Q: What does HSE06 (relaxed in HSE06) give for an O vacancy with one H inside, in amorphous GaSnO (cation ratio Ga:Sn = 1:1) (remark: a learned potential made the glass; not checked against measurements)?
A: The standard deviation over sites of the reaction energy per H for filling the vacancy from H2 gas, charge state 0 empty and +1 filled, Fermi level at the CBM is 0.55 eV and the standard deviation over sites of the reaction energy per H for filling the vacancy from H2 gas, charge state +2 empty and +1 filled, Fermi level at the CBM is 0.66 eV.

Task: estimate the RPBE//r2SCAN+rVV10 result for the removal of one surface atom as AsCl3(g) on GaAs(110) + 17.7 Cl/nm² (adsorbed on the bare surface) (lateral cell area of 1.35 nm²) (remark: not checked against measurements; a rebuilt layer, which a real surface needn't reach; an upper bound).
Answer: removal energy at the easiest site found, with any ligands taken from the surface -0.55 eV

Task: estimate the rev-vdW-DF2 result for the reaction SiH3CH3* → CH3* + SiH3* on Si-terminated CoSi2(111) precovered with 0.7 iPr-dad per nm² (1.49 nm² cell, iPr-dad: 1,4-diisopropyl-1,4-diazabutadiene).
Answer: r(C···Si) of the scissile bond in the transition structure 2.31 Å, ν_imag of the transition state (magnitude, slab frozen) 514 cm^-1, net Bader charge on the adsorbate in the activated complex -0.13 e and zero-point energy correction to the forward activation energy -0.06 eV

Q: What does r2SCAN+rVV10 give for m-phase HfO2 (P21/c) containing lanthanum at 6.25% and phosphorus at 6.25% of all cations (cell and ions relaxed to zero stress, single Hf28La2P2O64 SQS cell) (remark: not checked against measurements)?
A: The bulk modulus (Voigt–Reuss–Hill average) is 179 GPa and the arithmetic mean of the Voigt and Reuss shear moduli is 81 GPa.

Task: estimate the optB88-vdW//rev-vdW-DF2 result for Cp adsorbed on Mo/Si-terminated tetragonal MoSi2(110) (remark: the same calculation in rev-vdW-DF2 missed its lab check).
Answer: formation energy (reference species: CH4(g), H2(g)) 4.91 eV

Q: What does PBEsol on HSE06 geometries give for a lead substitutional on aluminum (PbAl) in alpha-aluminum(III) oxide (space group R-3c) (charge 0, spin 1/2, about C3 symmetry, nucleus: O with 4 Al at 1.81 to 2.01 Å, 4.21 Å from the atom with the most spin, mean of 3 alike) (remark: the sign means little, as η is near 1)?
A: The ¹⁷O nuclear quadrupole coupling e²Qq/h is -2.07 MHz.

Task: estimate the HSE result for a hydrogen interstitial defect (H(i)) in antimonselite (diantimony triselenide).
Answer: d_min(H–Se), q = +1 1.48 Å and d_min(H–Sb), q = -1 1.74 Å

Task: estimate the binary-encounter-Bethe (BEB) theory on G0W0 levels//ωB97X-D3(BJ) result for gaseous ReI4 (name: rhenium tetraiodide) (remark: not checked against measurements).
Answer: electron-impact ionization rate constant (Maxwellian EEDF, Te = 2 eV) 1.9e-15 m³/s, electron-impact ionization rate constant (Maxwellian EEDF, Te = 3 eV) 1.2e-14 m³/s, electron-impact ionization rate constant (Maxwellian EEDF, Te = 5 eV) 6.4e-14 m³/s and electron-impact ionization rate constant (Maxwellian EEDF, Te = 10 eV) 2.7e-13 m³/s